Computed values

When gaseous InH(NH2) (name: amidohydridoindium) is calculated with CCSD(T)//ωB97X-D3(BJ) (remark: not checked against measurements; a structure keeps a stray imaginary mode), the adiabatic IP is 6.65 eV, the adiabatic electron affinity is 1.57 eV and the negative-ion vertical detachment energy is 1.84 eV.